Computed values

compound, space group, case, theory, remark, highest phonon wavenumber at q = 0 (without LO–TO splitting) [cm^-1]
C6N6O3, #14, at 6 GPa, r2SCAN+D3(BJ), without LO-TO splitting, 2354
Sr3MnO, #221, -, vdW-DF2, without LO-TO splitting, 211
W4PdGaS8, F-43m, -, PET-OMat-S (machine-learned potential), without LO-TO splitting, 564
C4H10Se, #4, at 4 GPa, PET-OMAD-S+D3(BJ) (machine-learned potential), without LO-TO splitting, 3083
FeCo2Zn3, #65, -, PET-OMat-S (machine-learned potential), without LO-TO splitting, 260
CoMo2Si2, #12, -, PET-OMat-S (machine-learned potential), without LO-TO splitting, 510
NiAuPd3Al, #187, -, PET-OMat-S (machine-learned potential), without LO-TO splitting, 240
Ti5Mo4Cu, #123, -, PET-OMat-S (machine-learned potential), without LO-TO splitting, 265
Sr3ZnO4, #221, -, DFT-PBEsol, without LO-TO splitting, 354
NiAu2Sn4, R-3m, -, DFT-PBEsol, without LO-TO splitting, 227
Cs2CaCd2S4, #12, -, DFT-HSE06, without LO-TO splitting, 294
GaSnBi2, #225, -, HSE12s+SOC, without LO-TO splitting, 79